[r2SCAN] Sc2Tc [I4/mmm, No. 139]: V/N = 20.1 Å³ per atom